| Formula | Case | Method | Remark | Quadrupole coupling C_Q of ⁶⁷Zn [MHz] |
|---|---|---|---|---|
| amorphous InGaZnO₄ with a low mass density of 5.24 g cm⁻³ | Zn atom (bonded to 4 O; 2.65 Å from the defect) at interstitial H (charge -1; as a hydroxyl; nearest metals Zn at 2.5 Å, In at 2.5 Å, In at 2.6 Å, Zn at 2.6 Å and In at 3.6 Å) | HSE06 on r2SCAN geometries | such values missed their lab check; a learned potential made the glass; metals trap two of the electrons, and in HSE06 such forms are almost never as stable as charge +1; includes a lasting rearrangement of the glass | 25.7 |